Calculated properties

At the DFT (PBEsol) level, a neutral vacancy on the calcium sublattice in ordered Ba0.75Ca0.25Se (space group No. 123) (32-atom supercell) (remark: doubtful: the moment doesn't fit the electron count, so bands are partly filled on this k-mesh) shows a net spin magnetisation per cell of 1.158 μ_B and a largest atomic spin magnetic moment of 0.073 μ_B.

At the HSE06+D3(BJ) level, a substitutional bismuth impurity at the gallium site (site 1 of 2) in 3R-gallium monoselenide (1 of 14 replaced) shows a substitutional energy of 2.3 eV.

At the hybrid DFT (HSE06) level, the (0 1 0) facet of potassium cyanide (space group No. 9) (10.9 Å thick film) shows a theoretical smallest valence-to-conduction band gap at the same k-point of 6.537 eV.

At the DFT (PBEsol) level, a substitutional silver impurity at the indium site in CoPdAu2In (space group No. 156) (1 of 6 replaced) (remark: doubtful) shows a substitutional energy of 1.1 eV.

At the DFT (PBEsol) level, CeTeCl (space group No. 129) shows a V/N of 26 Å^3/atom.

According to PET-OMAD-S (machine-learned potential), ordered Sc4Pt2CuZn0.5Cd0.5 (space group No. 10) has a V/N of 17 Å^3/atom.

At the hybrid DFT (HSE06) level, the (100) surface of SrV3O8 (space group C2/m) (8.6 Å film) shows an EA of 4.3 eV.

According to hybrid DFT (HSE06), Mg3Al2SiO8 (space group No. 8) has a formation energy of -2.8 eV/atom.

At the hybrid DFT (HSE06) level, a neutral vacancy on the yttrium sublattice in K2YSbTe4 (space group No. 10) (32-atom supercell) shows a theoretical largest eigenvalue gap in the neighborhood of the Fermi level of 1.361 eV, a theoretical ε(lowest unoccupied) − ε(highest occupied) of 0.000 eV and a largest atomic spin magnetic moment of 0.200 μ_B.

According to hybrid DFT (HSE06), Ta9VMo6 (space group No. 8) (dopants close together) (remark: doubtful: it includes the strain energy of another functional's geometry) has a pair interaction energy (negative = attractive) of -0.066 eV.

At the DFT (r2SCAN) level, MgNb2S4 (space group No. 58) shows a unit-cell parameter a of 5.803 Å, a unit-cell edge length b of 12.90 Å, a c of 3.386 Å, a crystallographic density Dx of 4.435 g/cm³, an average nearest-neighbour interatomic distance of 2.488 Å and a shortest interatomic distance of 2.482 Å.

At the BEEF-vdW level, a neutral Ga vacancy in Ga2Al5BAs8 (space group Fmm2) (32-atom cell, from the pure elements) (remark: doubtful: it includes the strain energy of another functional's geometry) shows a defect formation enthalpy ΔHf of 2.9 eV.